Ga7AlTe3Se5 (P3m1) was studied in rVV10, where its single-crystal elastic constant C33 equals 36.23 GPa, its single-crystal elastic constant C44 equals 8.34 GPa and its isotropic Poisson ratio (VRH) equals 0.270.